N2 Pa1 (P1, No. 1); r²SCAN; ρ_calc: 10.72 g cm⁻³; atomisation energy per atom: 6.95 eV/atom
Ba2BiInS5 (Cmc21); PBE; ρ_calc: 4.98 g cm⁻³; decomposition energy ΔE_d (compound minus competing phases): -14 meV atom⁻¹; atomisation energy per atom: 3.93 eV/atom; vs measured: density 5.118 g/cm³ (single crystal, 293 K, X-ray density, single-crystal X-ray diffraction)
As4 La1 Rh6 (P-6m2, No. 187); r²SCAN; ρ_calc: 10.01 g cm⁻³; atomisation energy per atom: 5.11 eV/atom; DOS at E_F: 0.509 per eV per atom
Co1 La2 O12 Sr2 W2 (R-3m, No. 166); r2SCAN+U; ρ_calc: 7.37 g cm⁻³; decomposition energy ΔE_d (compound minus competing phases): 37 meV atom⁻¹
LuMgNiAl3 (Cmcm); PBE; ρ_calc: 5.27 g cm⁻³; atomisation energy per atom: 3.91 eV/atom; DOS at E_F: 0.36 per eV per atom
Rb2CuHgBr6 (P-1); r2SCAN+rVV10; ρ_calc: 4.99 g cm⁻³; decomposition energy ΔE_d (compound minus competing phases): 12 meV atom⁻¹; atomisation energy per atom: 2.64 eV/atom
NaUOsO6 (P-31c); r²SCAN; ρ_calc: 8.14 g cm⁻³; atomisation energy per atom: 5.72 eV/atom
Fe1 O4 Sb1 (I4_1md, No. 109); r²SCAN; ρ_calc: 6.06 g cm⁻³; decomposition energy ΔE_d (compound minus competing phases): -78 meV atom⁻¹; atomisation energy per atom: 4.70 eV/atom; vs measured: Fe1 O4 Sb1 (rutile, P42/mnm): density 6 g/cm³ (powder)
H1 Mg1 Pd3 (Pm-3m, No. 221); r²SCAN; ρ_calc: 9.01 g cm⁻³; atomisation energy per atom: 3.72 eV/atom; DOS at E_F: 0.65 per eV per atom
Cr1 Mn1 O6 Sr2 (Fm-3m, No. 225); r2SCAN+U; ρ_calc: 5.68 g cm⁻³; decomposition energy ΔE_d (compound minus competing phases): 37 meV atom⁻¹; DOS at E_F: 0.29 per eV per atom
Br9 Mo2 Na3 (Cm, No. 8); r2SCAN+U; ρ_calc: 3.74 g cm⁻³; decomposition energy ΔE_d (compound minus competing phases): 39 meV atom⁻¹
Cl1 Co1 I1 (I2_12_12_1, No. 24); r2SCAN+U; ρ_calc: 3.64 g cm⁻³; decomposition energy ΔE_d (compound minus competing phases): 18 meV atom⁻¹
Cu1 Nb1 Os2 Ti4 (P4/mmm, No. 123); r²SCAN; ρ_calc: 10.01 g cm⁻³; decomposition energy ΔE_d (compound minus competing phases): 58 meV atom⁻¹; atomisation energy per atom: 6.05 eV/atom; DOS at E_F: 0.87 per eV per atom
LiF·2H2O (Pna21); r2SCAN+rVV10; ρ_calc: 1.51 g cm⁻³; decomposition energy ΔE_d (compound minus competing phases): 38 meV atom⁻¹; atomisation energy per atom: 3.76 eV/atom
IrCl2F4 (P-1); r²SCAN; ρ_calc: 4.35 g cm⁻³; decomposition energy ΔE_d (compound minus competing phases): 14 meV atom⁻¹; atomisation energy per atom: 3.12 eV/atom
Cu1 Na1 Te2 Zn1 (I-4m2, No. 119); r²SCAN; ρ_calc: 5.32 g cm⁻³; decomposition energy ΔE_d (compound minus competing phases): 96 meV atom⁻¹; atomisation energy per atom: 2.70 eV/atom